compound	space group	system	theory	remark	result
In₃As₂Sb	P3̄m1, no. 164	ε_[0001] = -2.4%, uniaxial	MS-B86bl	-	volume 25 Å³ per atom
tetragonal KNbO₃	-	+1.8% shear, axes [110] and [001]	HSE	-	calculated smallest direct gap 4.358 eV; energy relative to the unstrained cell -0.179 meV/atom; shear stress 1.183 GPa
HgZn₃STe₃	R3m, no. 160	ε_biax = -0.75% in the (0001) plane	Stillinger-Weber (force field)	-	volume 27 Å³ per atom
ZnSiN₂	R3m, no. 160	-	GGA-PBEsol	-	elastic Debye temperature 668.9 K
tungsten ruthenium cobalt silicide (WRu₃CoSi₅)	P4mm, no. 99	ε_biax = +2.4% in the (001) plane	GGA-PBEsol	-	density of states within about 0.2 eV of the Fermi level 0.486 states/eV per atom; energy relative to the unstrained cell 19.55 meV/atom; mean in-plane stress, positive in tension 10.44 GPa
Fe-Pt-Ni compound FePtNi₁₄	Amm2, no. 38	-	PBEsol+DMFT	-	largest lasting moment of a d shell in the paramagnet 2.588 μB; largest instantaneous moment of a d shell 2.812 μB
ordered Ta₀.₂₅Nb₀.₇₅C	Pm3̄m, no. 221	-	PET-MAD-S 1.6 (machine-learned potential)	-	longitudinal speed of sound in a polycrystal 6.433 km/s; transverse speed of sound in a polycrystal 3.640 km/s; elastic Debye temperature 537.3 K
ruthenium platinum nickel silicide (RuPtNi₄Si₆)	Pmm2, no. 25	-	SevenNet-l3i5 (machine-learned potential)	doubtful: it relaxed to a cell whose proportions differ from the given one's by over 8%	shear modulus (Hill average) 56.48 GPa; Young's modulus (Hill average) 154.6 GPa; Poisson's ratio (Hill average) 0.369; longitudinal speed of sound in a polycrystal 5.849 km/s; transverse speed of sound in a polycrystal 2.666 km/s; elastic Debye temperature 388.8 K
Hg₃Zn₃Se₄Te₂	P3m1, no. 156	-	PET-OMAD-S (machine-learned potential)	-	energy of formation -0.3 eV per atom
lithium magnesium silicide (Li₂MgSi)	F4̄3m, no. 216	-	GGA-PBEsol	-	volume 16 Å³ per atom
ordered Hf₀.₅Zr₀.₅W₂	F4̄3m, no. 216	-	GGA-PBEsol	-	calculated band gap 0.0 eV
lanthanum gold silicide (LaAu₆Si₂)	P4/mmm, no. 123	-	GGA-PBEsol	-	volume 18 Å³ per atom
sodium magnesium titanium sulfide (Na₂MgTiS₄)	I4̄2m, no. 121	-	TASK	-	calculated smallest direct gap 2.498 eV
MnTcF6	Fm-3m	spins ferromagnetic	r²SCAN	-	largest spin moment on one atom 4.585 μB
strontium iron selenide (SrFe₂Se₄)	I4/m, no. 87	-	SevenNet-0 (machine-learned potential)	-	elastic constant C44 10.18 GPa; Poisson's ratio (Hill average) 0.288; longitudinal speed of sound in a polycrystal 2.272 km/s; transverse speed of sound in a polycrystal 1.240 km/s; elastic Debye temperature 143.3 K
Ti₃C₂Si	P6₃/mmc, no. 194	at 6 GPa	mTASK	-	density of states within about 0.4 eV of the Fermi level 0.270 states/eV per atom
W-Ir-Co compound WIrCo₂	Cmcm, no. 63	ε_biax = -1.6% in the (010) plane	GGA-PBEsol	-	net moment 0.1 μB per atom
Zr-Au-In compound Zr₃Au₂In	P4/mmm, no. 123	ε_[001] = -1%, uniaxial	GGA-PBEsol	doubtful	energy relative to the unstrained cell 0.254 meV/atom
C₂₈H₃₂CdO₉	C2, no. 5	at 1.5 GPa	rVV10	doubtful	mean electron mass 3.02 electron masses
Pt-Pb compound Pt₂Pb₅	R3̄m, no. 166	-	MS1	-	density of states within about 0.2 eV of the Fermi level 0.479 states/eV per atom
SbGa₂NAs₂	Imm2, no. 44	-	r²SCAN	-	energy of formation 0.1 eV per atom
LiPAsN	I2₁2₁2₁, no. 24	-	GGA-PBEsol	-	energy of formation -0.3 eV per atom
HfZr₂Pt₂NiAl₃	Ima2, no. 46	-	OFR2	doubtful: it includes the strain energy of another functional's geometry	energy relative to the Amm2 order -5.583 meV/atom
Mn-Sn compound MnSn₂	I4/mcm, no. 140	-	v2-sregTM	-	net moment 0.7 μB per atom
Ru-Ir-Co-Cu compound Ru₂Ir₄CoCu	C222, no. 21	-	GGA-PBEsol	-	volume 13 Å³ per atom
cesium copper phosphide (CsCu₂P)	I4₁/amd, no. 141	-	GGA-PBEsol	-	calculated smallest direct gap 1.113 eV
NbZrSTe₃	P3m1, no. 156	-	rVV10	-	bulk modulus 34 GPa
Y-Zn-Ga compound YZnGa	P6̄m2, no. 187	-	PET-OMAD-S (machine-learned potential)	-	elastic Debye temperature 345.2 K
Sr-In compound Sr₂In	P6̄2m, no. 189	-	GGA-PBEsol	-	bulk modulus 23 GPa
Ag₄TiGeSe₂Te₄	Cm, no. 8	-	PET-MAD-S 1.6 (machine-learned potential)	-	energy of formation -0.3 eV per atom
BaLuO₆I	P312, no. 149	-	r²SCAN	-	energy of formation -2.2 eV per atom
MgCu₅S₅Se	P3m1, no. 156	ε_biax = +0.75% in the (0001) plane	HSE	-	density of states within about 0.4 eV of the Fermi level 0.517 states/eV per atom